Computed values

Formula, System, Functional, Remark, Result
one-monolayer-thick NbOI2 nanosheet adopting the NbOI2 structure type, "in a form with no polar shift, on the polar form's lattice", HSE06 on r2SCAN+rVV10 geometries, not checked against measurements, E_tot − E_tot(polar) 57.17 meV per 8-atom cell
"thermally activated ALD of RhAl by successive exposure of the mixed aluminum/rhodium-terminated RhAl(110) surface to Rh(CH2CHCH2)3, Al(N(CH3)2)3 and H2", "doses: 10 Pa for 2 s then 100 Pa for 10 s then 100 Pa for 10 s, with 5 s purges", a mean-field microkinetic model on RPBE//rev-vdW-DF2 (worse than guessing on published processes), "this model missed its lab check; the model has no sink for the precursor's carbon, so any that stays limits growth; no growth of RhAl; that may be false, as this functional puts deposition too far uphill", net Al GPC at 100 °C 0.00 atoms/nm²; net Rh GPC at 100 °C 0.00 atoms/nm²
acid attack by aqueous H3O⁺ on the silicon nitride model cluster Si(NH2)2F-NHSiH3 with hydrolysis of its Si–N bond, "6 additional explicit H₂O, etchant at 1 mol L⁻¹, associative reaction path", PBE0-D3(BJ)/SMD//B3LYP-D4, this method missed its lab check, "Gibbs free energy of TS4 (Si–O bond formation) relative to the separated reactants at 25 °C -32.0 kJ/mol; relative Gibbs energy of intermediate 4 (adduct, 25 °C, separated reactants taken as zero) -56.6 kJ/mol; Gibbs energy change from the separated reactants to the fifth intermediate (adduct) at 25 °C -38.7 kJ/mol; Gibbs energy of the sixth transition state relative to the separated reactants (2 H transfers, 25 °C) -34.8 kJ/mol; relative Gibbs energy of adduct IM6 at 25 °C (separated reactants = 0) -86.8 kJ/mol; Gibbs energy of the seventh transition state relative to the separated reactants (Si-N breaks, 25 °C) -65.2 kJ/mol"
"Si(100)-(2×1), with one H on each dimer atom", "etch step (*Si)2(*SiH)SiH + HF(g) → (*Si)2(*SiH)SiF + H2(g) (HF replacing H), 1.18 nm² cell", rev-vdW-DF2//r2SCAN+rVV10, r2SCAN+rVV10 missed its lab check on barriers, "intrinsic activation energy (relative to the adsorbed reactant) 1.24 eV; apparent activation barrier relative to the separated reactants 1.05 eV; Ea,rev (from the adsorbed products) 2.08 eV; overall barrier height with desorption, max(Ej − Ei) for state j after state i 1.24 eV"
R3m InGaZnO4 with 11.1% of the In atoms replaced by Sb (1.4×10²¹ cm⁻³), "Ga/Zn layer-ordered crystal, periodic neutral dopants, pristine r2SCAN cell, no SOC", TASK on r2SCAN geometries, not checked against measurements, calculated mean energy of the Sb s level in the gap (above the valence band edge) 1.75 eV; calculated bottom of the Sb s level in the gap (above the valence band edge) 1.45 eV; calculated top of the Sb s level in the gap (above the valence band edge) 1.82 eV; filling of the Sb s level in the gap 100 %; share on Sb of the Sb s level in the gap 32 %
wurtzite Al0.83Sc0.17N alloyed with Ga at 16.7% of the cation sites, "zero pressure, one Al32Sc8Ga8N48 SQS, single-domain state", r2SCAN+rVV10, this method missed its lab check, "33 component of the piezoelectric strain tensor d 8.8 pm/V; 31 component of the piezoelectric strain tensor d -3.5 pm/V; 15 component of the piezoelectric strain tensor d -2.9 pm/V; substrate-clamped piezoelectric response d33,f along c 5.93 pm/V"
gaseous GaI3⁻, "doublet, anion of: gallium triiodide", ωB97X-D3(BJ), -, Hirshfeld charge on Ga 0.05 e; Hirshfeld partial charge on each iodine atom -0.35 e; integrated spin density on the Ga atom (Hirshfeld partitioning) 0.57; spin population (Hirshfeld) of each iodine atom 0.14
clean (001) face of HfO2 in the monoclinic phase, "surface O atom (bonded to H and 2 Hf; donating an H bond to Br; 0.1 Å above the adsorbate-free surface's top heavy atom) beside reacted HBr (split into Br (on Hf) and H (on O)), adsorption density 0.95 nm⁻²", PBEsol ΔSCF on r2SCAN+rVV10 geometries, "its lab check passed, but had no case like this; the surface is metastable, as it has a lower form; other products may be lower", "O 1s binding energy (referenced to the vacuum level of the adsorbate-free surface, calibrated to one measured line) 537.48 eV; oxygen 1s core-electron binding energy shift (ΔCEBE) from the same level in the substrate 1.30 eV"